- Hf2Ge (space group I4/mcm), scandium substituting for hafnium (ScHf), 1 in every 16 substituted: r2SCAN lattice parameter along the a axis 6.605 Å, c-axis lattice parameter 5.272 Å, average of the 15 shortest interatomic distances from the doping site 3.211 Å, relative change in volume per atom 0.431 %
- monoclinic AlNbO4 (space group C2/m): HISS theoretical width of the largest electronic gap close to EF 6.063 eV, theoretical HOMO-LUMO energy gap ΔEHL 6.063 eV